DFT results

Task: estimate the rev-vdW-DF2 result for the ZrS₂/Al₂Se₃ heterobilayer with polar α-In₂Se₃-type Al₂Se₃ (1×1 cell on a 1×1 polar layer, mismatch taken up by the polar layer, as its dipole flips from pointing away from ZrS₂ to pointing at it) (remark: not checked against measurements; rough, as the gap is nearly or fully closed).
Answer: change in the electrostatic potential step (vacuum above minus below) 2.758 V, change in the valence band offset (ZrS2's edge minus the polar layer's) -0.968 eV, change in the conduction band offset (ZrS2's edge minus the polar layer's) -1.024 eV and change in the mean electrostatic potential at ZrS2's atoms relative to the polar layer's 0.997 V